Calculated properties

Compound	Symmetry	Method	Formation energy per atom [eV/atom]	lab value
K3SrF5	P-6m2, no. 187	r2SCAN	-3.23	-
Ca2Nd2Sn2O	I4/mmm	PBEsol	-1.32	-
Mn4O5(OH)3	Pm, no. 6	r²SCAN+U	-1.70	-
ZrW2O7	Pc, no. 7	r²SCAN+rVV10	-2.69	-
Y2Mn3Ga	R-3m	r2SCAN	-0.27	-
α-Ca2SiO4	P-3m1, no. 164	r2SCAN	-3.20	Ca2SiO4 (phase not stated): formation enthalpy -538.5 kcal/mol (298 K)
Mg3Ta2N4	P2/m, no. 10	r2SCAN	-1.17	-
MgTa2O5	Cmc21, no. 36	r2SCAN	-2.97	-
Ta3Te	Cmcm, no. 63	r2SCAN	-0.08	-
ScZn2Ge3	P3m1, no. 156	r2SCAN	-0.28	-
SrCdFe2O6	R32, no. 155	r2SCAN	-1.79	-
Ag4RuO5	P-1, no. 2	r2SCAN	-0.47	-
TiO2	P-3m1	r²SCAN+rVV10	-3.20	TiO2 (rutile, P42/mnm): formation enthalpy -225 kcal/mol (298 K)
Y4B	P-31m, no. 162	r2SCAN	-0.13	-
LuNi4Sn2	I4/mcm	r2SCAN	-0.35	-
MgCd3Te4	P-43m, no. 215	r²SCAN+rVV10	-0.64	-
HgSc2SiO6	C2/c, no. 15	r²SCAN+rVV10	-2.90	-
Be4BC2	R-3m	r2SCAN	-0.10	-
Ni8MnAlO8(BO3)2	Pm, no. 6	HSE06	-1.87	-
Pd2TiO6	P42/mnm, no. 136	r²SCANh	-1.36	-
Cu3NiO5	P-1, no. 2	r²SCAN+U	-0.81	-
Y6Co3Ni	Cm	r2SCAN	-0.10	-
Hf3Ta2Ga2Si	Cmcm	r2SCAN	-0.62	-
RuPoBr6	Fdd2, no. 43	r²SCAN+rVV10	-0.42	-